Crystal; Space group; Case; Functional; Remark; Result
diamond cubic Si; Fd-3m; As_Si–Pt_Si pair, charge 0, spin 1/2, about Cs symmetry, nucleus: Si with 1 Pt at 2.33 Å and 3 Si at 2.33 to 2.40 Å, 2.33 Å from the atom with the most spin, mean of 2 alike; r2SCAN on HSE06 geometries; -; spin-up minus spin-down electron count in the atom's Voronoi cell 0.152 electrons
diamond-cubic Ge; -; V_Ge–F_i pair, at the measured lattice, charge -2, spin 1/2, about C1 symmetry, nucleus: Ge with 4 Ge at 2.46 to 2.52 Å, 2.52 Å from the atom with the most spin; PBEsol on HSE06 geometries; "probably depends on the cell's size; sensitive to the k-mesh"; spin-up minus spin-down electron count in the atom's Voronoi cell 0.048 electrons
rutile SnO2; -; point defect Mg_Sn, charge 0, spin 1, about C2v symmetry, nucleus: Sn with 6 O at 1.99 to 2.18 Å, 2.18 Å from the atom with the most spin, mean of 2 alike; DD-PBE0 on HSE06 geometries; -; spin-up minus spin-down electron count in the atom's Voronoi cell -0.006 electrons
alpha-quartz SiO2; -; P_Si–V_O pair, charge 0, spin 1/2, about C1 symmetry, nucleus: Si with 3 O at 1.64 Å, with the most spin; DD-PBE0 on HSE06 geometries; -; spin-up minus spin-down electron count in the atom's Voronoi cell 0.428 electrons
4H-SiC; -; Cl_C–V_Si pair, 4H polytype, charge 0, spin 1/2, on the hexagonal site of C and the quasi-cubic site of Si, about C1 symmetry, nucleus: Si with 4 C at 1.83 to 1.90 Å, 1.83 Å from the atom with the most spin; PBEsol on HSE06 geometries; -; spin-up minus spin-down electron count in the atom's Voronoi cell 0.011 electrons
monoclinic HfO2; P21/c; Nb on Hf's site, charge -1, spin 1, about C1 symmetry, nucleus: Hf with 7 O at 2.04 to 2.27 Å, 3.41 Å from the atom with the most spin, mean of 2 alike; r2SCAN on HSE06 geometries; -; spin-up minus spin-down electron count in the atom's Voronoi cell 0.011 electrons
beta-Si3N4; -; point defect Pt_Si, charge +1, spin 1/2, about Cs symmetry, nucleus: Si with 4 N at 1.71 to 1.74 Å, 3.15 Å from the atom with the most spin; HSE06; -; "spin-up minus spin-down electron count in the atom's Voronoi cell 0.004 electrons; integrated s spin density inside the atomic PAW sphere 0.001 electrons; l = 1 component of the spin population in the atom's PAW sphere 0.003 electrons; atomic d spin population ρ_d (PAW sphere) 0.002 electrons"
α-Al2O3; R-3c; point defect As_Al, charge -3, spin 1/2, about C1 symmetry, nucleus: As with 2 O at 1.99 to 2.01 Å, part of the defect and with the most spin; DD-PBE0 on HSE06 geometries; this charge is never the stable one; spin-up minus spin-down electron count in the atom's Voronoi cell 0.536 electrons
sinoite (Si2N2O); -; Al_Si–V_N pair, charge -1, spin 1/2, about C1 symmetry, nucleus: Si with 1 O at 1.63 Å and 3 N at 1.70 to 1.73 Å, 2.95 Å from the atom with the most spin; DD-PBE0 on HSE06 geometries; -; spin-up minus spin-down electron count in the atom's Voronoi cell 0.011 electrons
cubic GaP; -; V_Ga–V_P pair, charge +1, spin 1/2, about Cs symmetry, nucleus: P with 3 Ga at 2.31 to 2.34 Å, 3.6 Å from the atom with the most spin, mean of 2 alike; DD-PBE0 on HSE06 geometries; -; spin-up minus spin-down electron count in the atom's Voronoi cell 0.063 electrons
zinc blende Si0.5Ge0.5; -; V_Ge–V_Si pair, an ordered alloy, charge -3, spin 1/2, about C1 symmetry, nucleus: Si with 3 Ge at 2.41 to 2.51 Å, 5.55 Å from the atom with the most spin; DD-PBE0 on HSE06 geometries; sensitive to the k-mesh; spin-up minus spin-down electron count in the atom's Voronoi cell -0.002 electrons
zinc blende InP; -; V_In–V_P pair, charge -1, spin 1/2, about C3v symmetry, nucleus: P with 4 In at 2.53 to 2.61 Å, 2.53 Å from the atom with the most spin, mean of 6 alike; HSE06; this charge is never the stable one; "spin-up minus spin-down electron count in the atom's Voronoi cell 0.018 electrons; integrated s spin density inside the atomic PAW sphere 0.001 electrons; l = 1 component of the spin population in the atom's PAW sphere 0.007 electrons; atomic d spin population ρ_d (PAW sphere) 0.001 electrons"